Calculated properties

Calculations on a neutral vacancy on the iron sublattice (VFe) in tetragonal SnCoFe2N (space group P4/mmm) (30 atoms per supercell, pure elements as reference) with SOGGA11 (remark: doubtful: it includes the strain energy of another functional's geometry) yield a formation energy of 0.10 eV. Calculations on a neutral oxygen interstitial (O_i) in tetragonal SnPt12Y3 (space group P4/mmm) (32 atoms/cell) with DFT-r2SCAN yield a largest shift of a host atom of 0.152 Å. With MS0, we obtain for monoclinic Sr2LiSiO4F (space group P2_1/m) a calculated widest gap near the Fermi level of 5.795 eV and a calculated gap between filled and empty levels of 5.795 eV. Calculations on orthorhombic Ga3CuAsPTe2 (space group I2_12_12_1) with DFT-PBEsol yield an energy of mixing from CuGa3As2Te2 and CuGa3P2Te2 in the P-4m2 structure of 0.533 meV/atom.